First-principles data

Within r2SCAN meta-GGA, PbCdS2 (P3m1) (remark: doubtful) is found to have a hole mass (harmonic mean over directions) of 0.768 m_e.
RuTi2O6 (P312) (-1.5% isotropic strain within the (0001) plane) was studied in mBEEF, where its net magnetic moment equals 0.22 μB per atom.
Sc3CoIn2 (P4/mmm) (under 10 GPa) was studied in DFT (PBEsol), where its volume equals 17.6 Å³ per atom.
Ti2MnNi2CoAl2 (P-4m2) was studied in RPA@r2SCAN (remark: doubtful: it includes the strain energy of another functional's geometry), where its formation energy equals -0.47 eV per atom.